| crystal | symmetry | system | theory | electronic DOS in a window of about ±0.4 eV centered on the Fermi energy [states/eV per atom] |
|---|---|---|---|---|
| Mg3Au2Ag2 | #12 | Ca_Mg defect (next to 2 Ag, 6 Au and 6 Mg), sublattice concentration 1/12 | HISS | 0.233 |